DFT results

Crystal	Symmetry	System	Theory	ab-plane ρ × λ [10⁻¹⁶ Ω m²]	Bulk resistivity × MFP, c direction [10⁻¹⁶ Ω m²]
NbC	P-6m2	on the lattice of WC	PBEsol	6.462	6.749